1. Si4GeSn3 in P2, #3, +3% uniaxial deformation along [010]: r2SCAN longest Ge bond length in the first coordination shell 2.635 angstrom, strain averaged over the two transverse directions -0.820 %